Task: estimate the HSE12s result for cubic ordered Mo3Sb0.5As0.5 (#200) (remark: doubtful: it includes the strain energy of another functional's geometry).
Answer: energy of mixing from Mo3As and Mo3Sb in the Pm-3n structure 24.62 meV/atom